adsorbate-free Ge(001)-(2×1), reaction GeCl2(g) → GeCl2* (addition to dangling bonds; the Ge atom bridges the two sites) at the two atoms of one dimer (bare Ge and bare Ge), 2.56 nm² surface cell; r2SCAN+rVV10; change in zero-point energy from the separated reactants to the product 0.04 eV
hydroxyl-terminated α-Al$_2$O$_3$(0001), 15.3 bridging OH per nm², reaction O-AlMe2* + O3 → O-AlMe(OOOMe)* (oxidant's insertion; following O-H* + AlMe3 → O-AlMe2* + CH4; the grafted Al is bonded to one O and one OH of the surface), 1.37 nm² surface cell; r2SCAN+rVV10; change in zero-point energy from the separated reactants to the product 0.18 eV
Si(100)-(2×1) passivated with one Cl per dimer atom (two per dimer), etch step (*Ge)(*Si)SiCl2 → the surface without it + SiCl2(g) (SiCl2 leaving; once the site has reacted with 1 Cl2; Ge in place of one of the site's Si neighbours), 1.18 nm² surface cell; r2SCAN+rVV10 (remark: includes the strain of a crowded layer); zero-point correction to the reaction energy to the separated products -0.09 eV
otherwise adsorbate-free Si(001)-(2×1) capped by one monolayer of Ge, reaction SiH3* → SiH2* + H* (decomposition of an adsorbed fragment; the group's H moves to a surface Ge atom that is three or more bonds from its site, and its Si atom bonds to a surface Ge atom that is two bonds from its site) at the two atoms of one dimer (Ge-SiH3 and Ge-H), 2.36 nm² surface cell; r2SCAN+rVV10 (remark: a state with two lone dangling bonds may have a lower, spin-polarized form); ΔZPE of reaction 0.00 eV
β-Si$_3$N$_4$(0001) bearing 6.0 NH$_2$ groups and 6.0 NH groups per nm², reaction Hf-N-H* + SiH2Cl2 → Hf-N-SiH2Cl* + HCl (next cycle's ligand exchange; following N-H* + HfCl4 → N-HfCl3* + HCl and then N-HfCl3* + NH3 → N-HfCl2(NH2)* + HCl and then N-HfCl2(NH2)* + NH3 → N-HfCl(NH2)2* + HCl and then N-HfCl(NH2)2* + NH3 → N-Hf(NH2)3* + HCl; the grafted Hf is bonded to one N and two NH2 of the surface), 1.50 nm² surface cell; r2SCAN+rVV10 (remark: other bonds change too); ZPE correction to the reaction energy, separated reactants → separated products -0.12 eV
alpha-cristobalite SiO$_2$ (101) surface, single silanol coverage 4.9 /nm², reaction O-SiH(NMe2)2* + O → O-SiH(NMe2)(NMeCH2)* + OH (hydrogen abstraction by a radical; following O-H* + SiH(NMe2)3 → O-SiH(NMe2)2* + HNMe2; the grafted Si is bonded to one O of the surface), 1.63 nm² surface cell; r2SCAN+rVV10; ZPE correction to the reaction energy, separated reactants → separated products -0.13 eV
W(110) with 3.5 Br per nm² on its terrace, etch step *WBr2 + *Br → WBr3(g) (the W is an adatom, and takes Br from the terrace), 1.13 nm² cell; r2SCAN+rVV10 (remark: the open-shell product is less sure); zero-point correction to the reaction energy to the separated products -0.03 eV
hydroxylated monoclinic-phase HfO$_2$ (-111), OH site density 2.3 per nm² terminal plus 2.3 per nm² bridging, reaction O-H* + HfCp(NMe2)3 → O-Hf(C5H5)(NMe2)2* + HNMe2 (first ligand exchange), 1.31 nm² surface cell; r2SCAN+rVV10 (remark: other bonds change too); ZPE correction to the reaction energy, separated reactants → separated products -0.02 eV